Simulation summary

* triclinic C18H4F4N4S4 [P-1, triclinic]: r2SCAN+rVV10 (remark: doubtful) effective mass of electrons 2.06 m₀
* tetragonal Mg2SnSiAs4 [I-4, tetragonal], +1% biaxial strain in the (100) plane: GLLB-SC effective mass of electrons 0.14 m₀
* Ga2AlAsSe3 [Cm]: LAK effective mass of electrons 0.16 m₀
* monoclinic Zn2ScAl3O8 [Cm, monoclinic]: r²SCAN effective mass of electrons 0.41 m₀
* AgAuS [Ima2], P1 order with 50% unlike pairs: optB88-vdW effective mass of electrons 0.13 m₀
* tetragonal Sr4Hf3O10 [I4/mmm, tetragonal], -0.5% biaxial strain in the (110) plane: PBEsol effective mass of electrons 0.48 m₀
* Fr2AsOF5 [I4mm], at 1.5 GPa: r²SCAN effective mass of electrons 0.67 m₀
* monoclinic K2Hg2STeSe [Cm, monoclinic]: PBEsol effective mass of electrons 0.12 m₀